First-principles data

Task: estimate the r²SCAN result for Cd substituting for In (7-fold site) in Pt3In4 (R-3m) (1 in 16).
Answer: density of states within about 0.4 eV of the Fermi level 0.389 states/eV per atom

Q: What does PET-OMat-S (machine-learned potential) give for ordered Mg0.2Zn0.8Sc (P4/mmm)?
A: The volume is 20 Å³/atom.

Q: What does r²SCAN give for ordered Cd0.25Mg0.75Te (Pmm2)?
A: The mean electron effective mass is 0.18 m_e.

Q: What does HSE give for Cs2ScCoBr6(10-10) surface (P-3m1) (6.6 Å film)?
A: The theoretical band gap is 2.1 eV.

Q: What does GGA-PBEsol give for a neutral Cl vacancy in Cs2UO2Cl4 (C2/m) (36-atom cell)?
A: The net spin moment of the cell is 1 μB and the largest spin moment on one atom is 0.355 μB.

Q: What does r²SCAN give for Cu4Zn2Sn2CSe7 (P1) (close pair)?
A: The shortest distance between the two C atoms is 3.489 Å.

Task: estimate the r²SCAN result for a Ga substitutional on Ge (Ga_Ge) (site 1 of 2) in BeCdGe2P4 (I-4) (1 in 10).
Answer: theoretical widest gap near the Fermi level 1.303 eV and theoretical gap between filled and empty levels 0.000 eV

Q: What does GGA-PBEsol give for Ge substituting for B in LiBC4N4 (P-43m) (1 in 4)?
A: The substitution energy is 4.9 eV.

Q: What does optPBE-vdW give for K3NbSe2Te2 (Fmm2)?
A: The hole mass (harmonic mean over directions) is 0.805 m_e.

Task: estimate the HSE result for Al2Si2O7(010) surface (C2/m) (8.1 Å film).
Answer: electron affinity 2.4 eV

Q: What does r²SCAN give for the neutral C vacancy (V_C) (next to 1 Mo, 2 Ti and 3 Zr) in Zr2TiMoC4 (C2/m) (32-atom cell, from the pure elements)?
A: The formation energy is 0.5 eV.

Q: What does GGA-PBEsol give for Rb2NiCl5(100) surface (I4mm) (7.0 Å film)?
A: The largest spin moment on one atom is 0.645 μB.

Q: What does HSE give for Sc2AlN3 (I4/mmm)?
A: The bulk modulus is 223 GPa.

Task: estimate the GGA-PBEsol result for Ir3Co (P-6m2).
Answer: net magnetic moment 0.5 μB/atom

Task: estimate the r²SCAN result for the (010) surface of Ti2Ta2Zn (Fmmm) (8.7 Å film).
Answer: work function 4.4 eV

Q: What does r²SCAN give for a neutral B-on-Mg antisite defect (B_Mg) in Mg2Ir5ZnB2 (P4/mbm) (40-atom cell, from the pure elements) (remark: doubtful)?
A: The formation energy is 3.2 eV.